Simulation summary

Ir2AgZn4 in Cmmm / r2SCAN+SOC / ΔH_f: -0.21 eV per atom
Pd3Cu2 in R-3m, at a pressure of 8 GPa / LDA / DOS within ~0.2 eV of E_F: 0.886 states/eV per atom
ZrGeO4 in I4_1/amd, under biaxial strain of -1% in the (001) plane / PET-MAD-S 1.6 (machine-learned potential) / lattice thermal conductivity (κ_xx + κ_yy + κ_zz)/3 at room temperature: 16.06 W/(m·K) / κ_ph(300 K) perpendicular to the c axis: 14.76 W/(m·K) / lattice contribution to the c-axis thermal conductivity at room temperature: 18.68 W/(m·K) / Tr(κ_L)/3 at room temperature with zero isotopic mass variance: 16.37 W/(m·K)
YTi2Fe3 in P4/mmm / LDA / V/N: 13.5 Å³/atom
LaLuCo2Si2 in Imma, -1.2% uniaxial strain along [100] / GGA-PBEsol (remark: without LO-TO splitting) / highest optical phonon frequency at Γ: 395 1/cm
Zr2TiS6 in C2/m / HSE (remark: doubtful: it includes the strain energy of another functional's geometry) / ΔH_f: -1.63 eV per atom
ordered Mg0.5Cd0.5O in R3m / SOGGA / C33: 208.4 GPa / C44: 21.59 GPa / ν (Hill average): 0.385 / longitudinal wave speed c_L in a polycrystal: 5.374 km/s / S-wave velocity of the polycrystalline material: 2.327 km/s / Debye temperature (elastic): 325.4 K
LiMg2AlSe4 in I-4 / optB88-vdW / ΔH_f: -1.30 eV per atom
PbH2CdO2Cl2 in P3m1 / r²SCAN / V/N: 16.6 Å³/atom
Ta2MnRu in Fm-3m / PET-OMat-S (machine-learned potential) / compression modulus: 240 GPa
Pt2B in Pnnm / PET-MAD-S 1.6 (machine-learned potential) / ΔH_f: -0.27 eV per atom
MgK2ZnH2F4 in I4/mmm / PET-MAD-S 1.6 (machine-learned potential) / V/N: 13.0 Å³/atom
RbGaGeCl6 in P312 / r²SCAN / C11: 27.94 GPa / C12: 25.88 GPa / C13: 11.72 GPa / C33: 16.89 GPa / C44: 7.13 GPa / max. Γ phonon freq. (computed cell): 276.5 1/cm
Pb2SnSe3 in P-3m1 / GGA-PBEsol / length of lattice vector a: 4.281 Å / c lattice constant: 10.49 Å / ρ: 7.683 g/cm^3 / average nearest-neighbor distance: 3.015 Å
MgNa2SnS4 in I-4 / HSE (remark: doubtful: two programs disagree under PBEsol) / c lattice constant: 10.17 Å
La2Zn3Al in Cm / SG4 / DOS within ~0.2 eV of E_F: 0.620 states/eV per atom